Q: What does rev-vdW-DF2 give for the reaction cyclo[C(CH2CH3)CHCH(O)CHCHCH]* + O* → cyclo[C(CHCH3)CHCH(O)CHCHCH]* + OH* on Mo(111) (remark: this method missed its lab check)?
A: The ΔE‡ from the separately adsorbed reactants is 0.69 eV.

Task: estimate the RPBE//rev-vdW-DF2 result for cyclo[CCCH$_{2}$CH$_{2}$CHCHCH$_{2}$CH]_ad + O_ad → cyclo[CCCH$_{2}$CH$_{2}$CCHCH$_{2}$CH]_ad + OH_ad on the (0001) surface of Ru.
Answer: ΔE‡ from the separately adsorbed reactants 1.47 eV